Simulation summary

Within SevenNet-0 (machine-learned potential), MgHfF₆ (P3̄1c, no. 163) is found to have a bulk modulus of 32 GPa.
B2Br3I3 (Pm) (at 8 GPa) was studied in HSE06+D3, where its volume equals 25 Å³ per atom.